Calculated properties

crystal, space group, experiment, method, result
PdCrSbO6, "P42nm, no. 102", -, r²SCAN+U, bulk modulus B 223 GPa
AgCr(SO4)2, "C2/m, no. 12", -, r²SCAN+U, E(VB) − E(VB−1) in the spin channel of the valence-band maximum 0.00 eV
MgF2, "I41/amd, no. 141", MgF2 (P42/mnm): bulk modulus 101.9 GPa (adiabatic), r²SCAN, hydrostatic pressure coefficient of the energy gap 70.7 meV/GPa; calculated dE_g/d ln V -5.35 eV; calculated dE_g^dir/d ln V -6.06 eV; K 75.6 GPa
Hf4InSnB2, P-6m2, -, r²SCAN, electric field gradient Vzz at B 0.20 ×10²¹ V/m²; B quadrupolar asymmetry parameter ηQ 0.00; abs(CQ) for B 0.196 MHz; highest B NQR frequency 0.098 MHz
K3Sc(PO4)2, "P-3, no. 147", -, r²SCAN, mean K Bader volume 18.4 Å³; mean Sc Bader volume 8.4 Å³; mean P Bader volume 2.8 Å³; mean O Bader volume 15.8 Å³
Mg14SnSb, "P-6m2, no. 187", -, r²SCAN, ρλ along the worst axis 17.4 ×10⁻¹⁶ Ω m²
Sr(ClO3)2, "Fdd2, no. 43", -, r²SCAN shifted to the HSE06 gap, a-axis refractive index at 589 nm 1.70; index of refraction for b-polarized light (589 nm) 1.71; refractive index along the c axis at 589 nm 1.63
K2NpGeTe4, "P2/m, no. 10", -, r²SCAN+rVV10, occupied Ge 4s band centre relative to the VBM -6.56 eV; 4p-projected electron count per Ge site in the occupied bands 2.0; 5s-projected electron count per Te site in the occupied bands 1.7; occupied Te 5s band centre relative to the VBM -10.28 eV; 5p-projected electron count per Te site in the occupied bands 4.6; occupied Te 5p band centre relative to the VBM -1.73 eV
Y4AlTe3, "Cmmm, no. 65", -, r²SCAN+rVV10, mean Y Bader volume 17.7 Å³; mean Al Bader volume 37.4 Å³; mean Te Bader volume 40.8 Å³
Hf4CNS2, "P-3m1, no. 164", -, r²SCAN, Hf 5d projected DOS at the Fermi level (states/eV per Hf atom) 0.55; C 2p projected DOS at the Fermi level (states/eV per C atom) 0.056; N 2p projected DOS at the Fermi level (states/eV per N atom) 0.075; S 3p projected DOS at the Fermi level (states/eV per S atom) 0.064
ordered Sr0.5Ca0.5O, "I41/amd, no. 141", -, r²SCAN, energy separation between the two highest valence bands 0.00 eV
KAg3Br6, Cmmm, -, r²SCAN+rVV10, electronic DOS at the Fermi energy 0.31 per eV per atom